Computed values

Compound  Case  Functional  Remark  Adsorption energy (negative if bound) [eV]  Adsorption energy (against half a free F2 molecule) [eV]
atomic F adsorbed on α-quartz SiO2(10-10) with 7.6 vicinal silanols per nm²  coverage 0.76 per nm²  RPBE-D3//r2SCAN+rVV10  the same calculation in r2SCAN+rVV10 missed its lab check  -0.90  0.08